When a substitutional manganese impurity at the hafnium site (Mn(Hf)) in ordered Hf0.5Zr0.5O2 (space group Pc) (net magnetization 4 μB (q = -1), 5 μB (q = -2)) is calculated with DFT-r2SCAN (remark: such values missed their lab check), the lattice relaxation energy in charge state -1, starting from the relaxed structure of charge state -2 is 1.22 eV, the HR factor, q = -1, starting at the q = -2 geometry is 29, the effective phonon energy at charge -1, -1/-2 configuration coordinate is 37 meV, the lattice relaxation energy in charge state -2, starting from the relaxed structure of charge state -1 is 1.30 eV, the HR factor, q = -2, starting at the q = -1 geometry is 33 and the effective phonon energy at charge -2, -1/-2 configuration coordinate is 34 meV.
When the reaction MoO2I2(g) + 3 CH3OH(g) → Mo(s) + 3 HCHO(g) + 2 H2O(g) + 2 HI(g) is calculated with CCSD(T) with measured sublimation enthalpies, the enthalpy change of the reaction at 298 K is 2.36 eV.
When the gas-phase dissociative electron attachment e⁻ + ZnEt(NEtMe) → Zn(NEtMe)⁻ + C2H5 is calculated with PBE0-D3(BJ)//ωB97X-D3(BJ) (remark: not checked against measurements), the thermochemical threshold at 0 K is 1.57 eV.
When HfO2 in the polar orthorhombic Pca2_1 phase (on a (011) polar-phase template at +1% epitaxial strain, each phase in its own minimum-energy orientation) is calculated with r2SCAN+rVV10, the unit-cell volume per cation site is 33.49 Å³ and the (σxx + σyy)/2 with z along the plane normal, tensile positive is 3.9 GPa.
We ran r2SCAN+rVV10 on one N2 molecule in amorphous-phase HfSiO4 (static geometry at the minimum-energy site of one simulation cell, centre 2.97 Å from the closest atom of the guest-free glass, closest contact N···Hf = 2.65 Å) (remark: a learned potential made the glass) and found that its overall charge on the molecule by Bader partitioning is -0.01 e, its guest molecule bond length is 1.111 Å, its maximum atomic displacement of the glass is 0.24 Å and its distortion energy of the glass matrix is 0.10 eV.
We ran scalar-relativistic r2SCAN on the C–Co pair (neutral atoms, isolated) (state: lowest found, energy reference: free atoms) (remark: not checked against measurements) and found that its interatomic potential energy U(r) at r = 0.35 Å is 918.3 eV, its interatomic potential energy U(r) at r = 0.4 Å is 656.4 eV, its interatomic potential energy U(r) at r = 0.45 Å is 475.3 eV and its interatomic potential energy U(r) at r = 0.5 Å is 344.2 eV.
We ran B3LYP-D4/C-PCM with no outer waters on aqueous [RuF(H2O)5]²⁺ (octahedral, doublet) and found that its r(O–H) for the most positive H is 0.974 Å, its vibrational zero-point energy is 342.5 kJ mol⁻¹ and its CN(Ru) is 6.
When the gas-phase reaction Hf(NMe2)3 → Hf(NMe2)2 + NMe2 is calculated with r2SCAN-D4//PBE0-D3(BJ) (remark: not checked against measurements), the ΔH_diss(298 K) of the bond is 358.3 kJ mol⁻¹.
When the ligand transfer F* + SiHCl(CH3)2 → Cl* + SiHF(CH3)2, which hands Cl to a top Al atom (originally bonded to 3 O and 3 F) on fluorinated α-phase Al2O3(0001) with 15.3 F per square nanometre (1.37 nm² slab cell) is calculated with HSE06-D3(BJ)//r2SCAN+rVV10 (remark: r2SCAN+rVV10 missed its lab check on barriers; a surface atom is also pulled from its site), the energy barrier from the adsorbed state is 2.87 eV, the energy of the transition state relative to the isolated reactants is 2.49 eV, the ETS − E_products(ads) is 0.99 eV and the effective activation energy Ea,eff (largest uphill climb from any state to a later one, desorption included) is 2.87 eV.
We ran ωB97X-D3(BJ) on gaseous RuCpH(CO) (name: carbonyl(cyclopentadienyl)hydridoruthenium) and found that its Hirshfeld charge on Ru is 0.28 e, its Hirshfeld fragment charge of Cp is -0.04 e, its partial charge (Hirshfeld) of the lone H on central Ru is -0.13 e and its Hirshfeld charge of the carbonyl ligand is -0.11 e.
We ran harmonic transition-state theory on r2SCAN+rVV10//rev-vdW-DF2 on Pt(CH3)(CO)2* → Pt(CO)2* + CH3* over the Si-terminated (011) facet of PtSi (b < a < c) (remark: the same calculation in rev-vdW-DF2 missed its lab check on barriers) and found that its lg(k_fwd/s⁻¹) at 200 °C is 12.4, its lg(k_fwd/s⁻¹) at 300 °C is 12.5, its lg(k_fwd/s⁻¹) at 400 °C is 12.5 and its log10 kb (s⁻¹ per site, unit coverages) at 300 °C is -4.7.
We ran LDA on r2SCAN+rVV10 geometries on a free-standing brookite TiO2(001) slab with 4 cation layers (indexed with a = 9.2 Å, b = 5.4 Å, c = 5.1 Å, no adsorbates) (remark: not checked against measurements; these methods wrongly put other TiO2 phases below rutile) and found that its relative energy with respect to the bulk rutile phase (P42/mnm) is 487.8 meV per cation and its ΔE_bulk of the parent crystal vs. rutile (P42/mnm) is -31.7 meV per cation.
We ran PBEsol on rescaled r2SCAN geometries on a free-standing 1.05 nm thick (110) film of RuAl (space group Pm-3m) (5 atomic planes, ordered array of 7.9 N adatoms per nm² on the upper surface) (remark: functionals differ widely on its moments) and found that its maximum atomic magnetic moment is 0.00 Bohr magnetons.
We ran DFT-r2SCAN on an O atom (bonded to 2 In, 1 Ga and 1 Zn; 2.99 Å from the defect) at interstitial H (charge -1; as H on metal; nearest metals Zn at 1.7 Å, Zn at 1.7 Å, Ga at 2.8 Å, Zn at 3.0 Å and In at 3.1 Å) in a-InGaZnO (In:Ga:Zn = 5:1:6) (remark: not checked against measurements; a learned potential made the glass; usually not the lowest form at this charge; without the cell's charged background, about 0.2 eV higher per unit of positive charge; with the core hole its sign may differ) and found that its ΔEB(O 1s, initial state) with respect to the pristine-film O average is 0.21 eV and its ΔEB(O 1s, initial state) with respect to the same site in the defect-free cell is 0.07 eV.
When Hf5NiSb3 (space group P63/mcm) (r2SCAN structure) is calculated with r2SCAN + Boltzmann transport with a constant relaxation time (remark: this method missed its lab check on Hall coefficients for a constant mean free path; the mean Hall coefficient's sign depends on the scattering that is assumed; so anisotropic that a polycrystal's value can lie far from the mean), the normal Hall coefficient at 295 K (low field along a, negative for n-type conduction) is 0.963 ×10⁻¹⁰ m³/C, the low-field ordinary RH (295 K, H ∥ c) is -11.0 ×10⁻¹⁰ m³/C and the 295 K ordinary Hall coeff. (low field, avg. over directions, − for electrons, + for holes) is -3.01 ×10⁻¹⁰ m³/C.
When an O atom (bonded to 2 In, 1 Ga and 1 Zn; to 1 In, 1 Ga and 1 Zn without the defect; 3.95 Å from the defect) at an O vacancy holding one H (charge -1; as H on metal; the missing O was bonded to 1 Ga and 2 Zn; nearest metals Ga at 1.8 Å, Zn at 2.1 Å, Zn at 2.6 Å, In at 2.9 Å and Ga at 3.1 Å) in InGaZnO4 (amorphous, low density, 5.53 g/cm³) is calculated with LAK on r2SCAN geometries (remark: such values missed their lab check; a learned potential made the glass; the structure isn't a minimum in HSE06; it may ionize in a larger cell; metals trap two of the electrons, and in HSE06 such forms are almost never as stable as charge +1; includes a lasting rearrangement of the glass), the ¹⁷O quadrupolar coupling constant C_Q is 3.51 MHz.